DFT results

gaseous CaMe2⁻, doublet, anion of: dimethylcalcium by ωB97X-D3(BJ) => center–ligand internuclear distance R(Ca–C) 2.446 Å, θ_C-Ca-C 116 °